First-principles data

Within DFT (r2SCAN), As2GaInSZn (Cm) is found to have a shear modulus of 35 GPa and a Young's modulus of 90 GPa.
Ge3Li2N4O4Zn3 (P-4) (temperature: 300) was studied in Boltzmann equation in PET-MAD, on a structure that the potential relaxed and DFT didn't, where its mean lattice thermal conductivity at 300 K by the Boltzmann equation in a learned potential equals 24.10 W/(m K), its lattice thermal conductivity in its best direction at 300 K by the Boltzmann equation in a learned potential equals 31.47 W/(m K), its lattice thermal conductivity in its worst direction at 300 K by the Boltzmann equation in a learned potential equals 9.34 W/(m K), its ratio of the best direction's lattice thermal conductivity to the worst's at 300 K by the Boltzmann equation in a learned potential equals 3.37, its mean lattice thermal conductivity with one isotope of each element at 300 K by the Boltzmann equation in a learned potential equals 26.15 W/(m K) and its mean width of the phonons, as a share of their frequency, at 300 K by the Boltzmann equation in a learned potential equals 0.69 %.